## LaCuHgAu (C2/m), 2 + 2 superlattice
HSE06 results
volume: 22.9 Å³ per atom

## Co (Fm-3m)
PBEsol results
net magnetic moment: 1.63 μB per atom
measured: saturation moment per atom = 1.7 μB (fcc, bulk phase value)

## ScTiGa (P4/nmm)
AM05 results
remark: doubtful: the run may have ended in a false, metastable or unconverged electronic or spin state
largest spin moment on one atom: 0.000 μB

## V$_{4}$PdIn intermetallic (Cmmm)
r²SCAN results
formation energy: -0.14 eV per atom

## Mn$_{2}$Co$_{2}$Pt$_{2}$AlGa (P-4m2), superlattice with a 1 + 1 repeat
mBEEF results
net magnetic moment: 1.27 μB per atom

## TiCr$_{2}$ intermetallic (Fd-3m)
HISS results
bulk modulus: 245 GPa
measured: TiCr2 (C14, P63/mmc): bulk modulus = 159 GPa

## Cu$_{3}$FeSe$_{4}$ (copper iron selenide) (P-43m)
SevenNet-l3i5 (machine-learned potential) results
longitudinal speed of sound in a polycrystal: 3.047 km/s
transverse speed of sound in a polycrystal: 1.461 km/s
elastic Debye temperature: 174.0 K

## TaMnNi$_{2}$ intermetallic (I4/mmm)
r²SCAN results
remark: doubtful: two programs disagree under PBEsol
extinction coefficient at 193 nm: 2.461

## RhPb$_{2}$ intermetallic (Cmce)
PBEsol results
density of states within about 0.4 eV of the Fermi level: 0.492 states/eV per atom

## HfFeZn$_{2}$Ag$_{2}$ intermetallic (P-4m2), superlattice with a 2 + 2 repeat
SevenNet-0 (machine-learned potential) results
shear modulus (Hill average): 26.86 GPa
Young's modulus (Hill average): 75.21 GPa
Poisson's ratio (Hill average): 0.400
longitudinal speed of sound in a polycrystal: 4.123 km/s
transverse speed of sound in a polycrystal: 1.682 km/s
elastic Debye temperature: 220.8 K

## CdHgTe2 (P3m1), 2 + 2 superlattice
r²SCAN results
density: 6.654 g/cm³
mean distance to the nearest neighbour: 2.843 Å
lattice constant a: 4.639 Å
lattice constant c: 15.22 Å
mean distance from Cd to its 4 nearest neighbours: 2.843 Å
mean distance from Hg to its 4 nearest neighbours: 2.847 Å

## PbZnSeTe, sheet, 180°-twisted bilayer, Se-on-Te stacking
HSE06+D3 results
calculated smallest direct gap: 1.702 eV
binding energy of the two layers: 0.127 J/m²

## BaSrZn4Bi4 (Pmmn), 2 + 2 superlattice
r²SCAN results
mean distance from Sr to its 16 nearest neighbours: 3.737 Å

## Fe$_{2}$In intermetallic (P-3m1)
r²SCAN results
density of states within about 0.4 eV of the Fermi level: 0.384 states/eV per atom
spin polarisation near the Fermi level: -15.27 %
largest spin moment on one atom: 2.755 μB
orbital moment of the most magnetic element: 0.054 μB

## LiPdAu intermetallic (P-4m2), superlattice with a 2 + 2 repeat
MS0 results
volume: 17.3 Å³ per atom

## Sn$_{6}$TeSe (Pmmm), superlattice with a 1 + 1 repeat
HSE06 results
remark: doubtful
density of states within about 0.4 eV of the Fermi level: 0.345 states/eV per atom

## Eu$_{4}$Bi$_{2}$O (europium bismuth oxide) (I4/mmm)
SevenNet-l3i5 (machine-learned potential) results
volume: 30.0 Å³ per atom

## KRbInCuCl$_{6}$ (F-43m), superlattice with a 1 + 1 repeat
LDA results
remark: doubtful: it includes the strain energy of another functional's geometry
formation energy: -1.50 eV per atom

## Pb$_{2}$CdSe$_{3}$ (lead cadmium selenide) (Immm)
PET-OMAD-S (machine-learned potential) results
formation energy: -0.50 eV per atom

## CuPdSn (I4/mmm)
MACE-MPA-0 (machine-learned potential) results
elastic constant C44: 35.93 GPa
highest zone-centre vibration of the computed cell: 185.3 cm⁻¹
Poisson's ratio (Hill average): 0.370
longitudinal speed of sound in a polycrystal: 3.934 km/s
transverse speed of sound in a polycrystal: 1.789 km/s
elastic Debye temperature: 232.6 K

## Fe$_{2}$Pt$_{2}$NiAuCu$_{2}$ (P-4m2), superlattice with a 2 + 2 repeat
r²SCAN results
net magnetic moment: 0.99 μB per atom

## Cu$_{3}$Ag$_{3}$Al$_{2}$ intermetallic (P2$_{1}$/m), superlattice with a 2 + 2 repeat
PBEsol results
volume: 14.2 Å³ per atom

## AgGaSeS (P-4m2), superlattice with a 2 + 2 repeat
r²SCAN results
remark: doubtful
hole mass (harmonic mean over directions): 0.937 m_e

## Mn$_{2}$FeIr$_{2}$CoGa$_{2}$ (P-4m2)
PET-OMat-S (machine-learned potential) results
volume: 12.9 Å³ per atom